Task: estimate the DFT-LDA result for AgCuCdSnSeS3 (P1) (biaxial ε∥ = -1.5%, (010) plane) (remark: doubtful: the gap is so narrow that the bands may be crossed or inverted).
Answer: calculated E_gap 0.06 eV

Task: estimate the r²SCAN0 result for cristobalite-like GeSe2 (I-42d).
Answer: calculated E_gap 3.10 eV
Measurements on GeSe2 (amorphous) find an optical gap of 2.24 eV (298 K, approximate).

Q: What does DFT (PBEsol) give for Cd3HgZn2Te6 (P3m1) (at 0.5 GPa)?
A: The calculated E_gap is 0.28 eV.

Task: estimate the PBEsol+SOC result for CaTiN2 (Pmmn).
Answer: calculated E_gap 0.60 eV

Task: estimate the TPSSh result for CsLaO2 (R-3m).
Answer: calculated E_gap 3.58 eV

Task: estimate the CAM-B3LYP result for In3Ga5P2As6 (R3m).
Answer: calculated E_gap 2.94 eV

Task: estimate the r2SCAN meta-GGA result for LaY3Pd4O10 (Pm) (-1.2% biaxial strain in the (001) plane).
Answer: calculated E_gap 1.61 eV

Task: estimate the GW (G0W0@HSE06) result for Cs2AgIrCl6 (P-3m1).
Answer: calculated E_gap 4.73 eV